DFT results

HSEsol predicts that the tetragonal CoTi2Si2(100) surface (P4/mbm) (8.8 Å film) has a calculated band-gap energy of 0.00 eV.